Q: What does r2SCAN give for Sn(AsO4)F in Pnma?
A: The mean electron mass is 0.38 electron masses.

Q: What does r2SCAN give for Ca3SiO in Imma?
A: The gap slope with pressure is -34.5 meV/GPa, the computed gap slope with log volume is 2.24 eV, the computed least direct gap slope with log volume is 2.24 eV and the hydrostatic bulk modulus is 64.8 GPa.